Simulation summary

Cu in Fm-3m, solute Mo on the (100) surface, Mo terrace adatom, non-reconstructed (9 -1 1) slab, steps ∥ [011], 11.4 Å terraces, 7.6 Å of step per adatom
functional: RPBE on rescaled PBEsol geometries
remark: relaxed with another moment than this method's
magnetic moment of Mo: 3.4 μB